Crystal, System, Theory, Remark, Result
gaseous Si(SiH3)F3, name: trifluoro(silyl)silane, B2GP-PLYP-D3(BJ)//ωB97X-D3(BJ), -, vertical IE 11.79 eV; AIE 10.47 eV
gaseous Sc(SH)3, name: tris(sulfanyl)scandium, B2GP-PLYP-D3(BJ)//ωB97X-D3(BJ), not checked against measurements, vertical IE 9.96 eV; AIE 9.01 eV; EA_vert 1.11 eV; adiabatic electron affinity 1.43 eV; VDE of the anion 1.67 eV
gaseous Sn(OH)2, name: dihydroxotin, PBE0-D3(BJ)//ωB97X-D3(BJ), not checked against measurements, vertical IE 9.73 eV; AIE 9.33 eV; EA_vert 0.35 eV; adiabatic electron affinity 0.57 eV; VDE of the anion 0.87 eV
gaseous Ru(CO)4(PMe3), name: tetracarbonyl(trimethylphosphine)ruthenium, ωB97M-V//ωB97X-D3(BJ), not checked against measurements, vertical IE 7.58 eV; AIE 6.57 eV
gaseous HfBr2, name: hafnium dibromide, B2GP-PLYP-D3(BJ)//ωB97X-D3(BJ), not checked against measurements, vertical IE 7.88 eV; AIE 7.32 eV; EA_vert 1.35 eV; adiabatic electron affinity 1.43 eV; VDE of the anion 1.53 eV
gaseous Mo(PhEt)(CO)3, name: tricarbonyl(ethylbenzene)molybdenum, r2SCAN-D4//ωB97X-D3(BJ), not checked against measurements, vertical IE 7.49 eV; AIE 7.20 eV; adiabatic electron affinity 0.56 eV; VDE of the anion 1.07 eV
gaseous TiBr2, name: titanium dibromide, B2GP-PLYP-D3(BJ)//ωB97X-D3(BJ), -, vertical IE 8.29 eV
gaseous Hf(OH), name: hydroxohafnium, CCSD(T)//ωB97X-D3(BJ), not checked against measurements, vertical IE 6.60 eV; AIE 6.50 eV
gaseous In(AsH3), name: (arsine)indium, B2GP-PLYP-D3(BJ)//ωB97X-D3(BJ), not checked against measurements, vertical IE 5.26 eV; AIE 5.17 eV; EA_vert 0.26 eV; adiabatic electron affinity 0.37 eV; VDE of the anion 0.37 eV
gaseous Mo(OAc)2, name: bis(acetato)molybdenum, ωB97M-V//ωB97X-D3(BJ), not checked against measurements, vertical IE 7.96 eV; AIE 7.28 eV; EA_vert 0.22 eV
gaseous PH3, name: phosphine, B2GP-PLYP-D3(BJ)//ωB97X-D3(BJ), -, vertical IE 10.44 eV
gaseous CFCl2I, name: dichlorofluoroiodomethane, PBE0-D3(BJ)//ωB97X-D3(BJ), -, vertical IE 9.86 eV; AIE 9.74 eV